DFT results

Within PBEsol, the Co_Zn defect in B4 ZnO (neutral defect with 3 unpaired electrons) (remark: sensitive to a small gap between the defect's levels) is found to have an on-site spring constant k_min of cobalt in the most compliant direction of 10.5 eV/Å², a middle eigenvalue of the on-site force-constant matrix of Co of 10.8 eV/Å² and a maximum principal value of the onsite force-constant tensor Φii of the cobalt atom of 10.8 eV/Å².